First-principles data

trigonal InAl3As2P2 (P3m1), -0.5% uniaxial deformation along [11-20] by OFR2 -> hole mass (harmonic mean over directions) 0.354 m_e, energy relative to the unstrained cell 0.226 meV/atom, uniaxial stress, positive in tension -0.540 GPa
monoclinic CdBH5 (C2/c), (001) in-plane biaxial strain of -0.5% by DFT (LDA) -> hole mass (harmonic mean over directions) 0.996 m_e
tetragonal AuAlSnSe4 (I-4) by mBJ (remark: doubtful) -> hole mass (harmonic mean over directions) 1.674 m_e
tetragonal MgTl2CdF6 (P4/mmm) by vdW-DF-cx (remark: doubtful) -> hole mass (harmonic mean over directions) 0.925 m_e
monoclinic MgCd2Te3 (Cc), +1% uniaxial deformation along [010] by DFT (LDA) -> hole mass (harmonic mean over directions) 0.225 m_e
trigonal ZnO (P3m1), +1.2% uniaxial deformation along [11-20] by DFT (LDA) -> hole mass (harmonic mean over directions) 0.475 m_e [measured: unstrained ZnO (P63mc): hole mass = 0.59 m_e (overall value)]
Sr2CN2F2 (P-3m1) by DFT-HSE06 (remark: doubtful) -> hole mass (harmonic mean over directions) 5.956 m_e
KAlSeS (P-1), P-1 order with 43% unlike pairs by DFT-r2SCAN (remark: doubtful) -> hole mass (harmonic mean over directions) 1.341 m_e
Mg3Zn4STe6 (R3m) by DFT-r2SCAN -> hole mass (harmonic mean over directions) 0.380 m_e
monoclinic La2ScInO6 (P2_1/c) by DFT-r2SCAN (remark: doubtful) -> hole mass (harmonic mean over directions) 1.350 m_e
Al4Te4BrClI2 (P1) by vdW-DF2 -> hole mass (harmonic mean over directions) 0.752 m_e
trigonal PbSbAsO6 (P312) by SCAN -> hole mass (harmonic mean over directions) 0.634 m_e
monoclinic Ge2H12B2N2 (P2_1/c), pressure: 4 GPa by DFT (LDA) -> hole mass (harmonic mean over directions) 1.431 m_e
calcite-type MnCO3, +1% uniaxial deformation along [0001] by DFT-r2SCAN (remark: doubtful) -> hole mass (harmonic mean over directions) 3.602 m_e
BaAl2O4 (P6322), +2.4% biaxial strain in the (0001) plane, other dimensions held by DFT-HSE06 (remark: doubtful) -> hole mass (harmonic mean over directions) 2.695 m_e
tetragonal Pb2SnTi3O9 (P4/mmm), pressure: 2 GPa by DFT-r2SCAN -> hole mass (harmonic mean over directions) 0.469 m_e
orthorhombic Sc2PSbO8 (Cmmm) by r2SCAN+rVV10 -> hole mass (harmonic mean over directions) 1.988 m_e
tetragonal PbLiSeF (P4/nmm) by DFT (LDA) -> hole mass (harmonic mean over directions) 0.711 m_e, shear modulus (Hill average) 27.93 GPa, Young's modulus (Hill average) 72.52 GPa, elastic constant C11 107.3 GPa, elastic constant C12 41.50 GPa
tetragonal Cd2GeSe4 (I-42m) by DFT-r2SCAN -> hole mass (harmonic mean over directions) 0.766 m_e, energy relative to the Aem2 structure -69.62 meV/atom
triclinic C4H4Cl2 (P-1), pressure: 4.5 GPa by rVV10 (remark: doubtful) -> hole mass (harmonic mean over directions) 1.770 m_e
tetragonal Li4OBr2 (I4/mmm), (110)-plane biaxial strain: +2%, cell clamped out of plane by r2SCAN-L (remark: doubtful) -> hole mass (harmonic mean over directions) 2.626 m_e
monoclinic C6Cl2N2S4 (P2_1/c) by r2SCAN+D4 -> hole mass (harmonic mean over directions) 3.426 m_e
rhombohedral HfZr2S3Se3 (R3), -1.5% uniaxial deformation along [11-20] by rev-vdW-DF2 -> hole mass (harmonic mean over directions) 0.279 m_e, energy relative to the unstrained cell 2.029 meV/atom, uniaxial stress, positive in tension -1.768 GPa
rhombohedral InGaAl3P5 (R3m), (0001) in-plane biaxial strain of +2.4% by DFT-PBEsol -> hole mass (harmonic mean over directions) 0.305 m_e, energy relative to the unstrained cell 12.70 meV/atom, mean in-plane stress, positive in tension 3.891 GPa
LiLuF4 (P2/c) by DFT-PBEsol (remark: doubtful) -> hole mass (harmonic mean over directions) 5.316 m_e
monoclinic Al3Ga3S6TeSe2 (Cm), (001) in-plane biaxial strain of +2% by BLYP+D3(BJ) -> hole mass (harmonic mean over directions) 0.866 m_e
Mg2ZnBN3 (P63/mmc) by GLLB-SC -> hole mass (harmonic mean over directions) 0.475 m_e
orthorhombic Al4Se4TeS (Pmm2), (100) in-plane biaxial strain of -1.5% by DFT-r2SCAN -> hole mass (harmonic mean over directions) 1.505 m_e, energy relative to the unstrained cell 2.818 meV/atom, mean in-plane stress, positive in tension -1.057 GPa
triclinic C10H24Cu2N4O8 (P-1), pressure: 1 GPa by HISS (remark: not the ground state; doubtful) -> hole mass (harmonic mean over directions) 2.361 m_e
orthorhombic NaTlAu2I4 (I222) by DFT (LDA) -> hole mass (harmonic mean over directions) 0.756 m_e
rhombohedral LiScSn2O6 (R3) by TASK (remark: doubtful) -> hole mass (harmonic mean over directions) 3.935 m_e
monoclinic Nb2Re2S7Te (Pm), +1.5% uniaxial deformation along [010] by rVV10 (remark: doubtful: the gap is so narrow that the bands may be inverted) -> hole mass (harmonic mean over directions) 1.014 m_e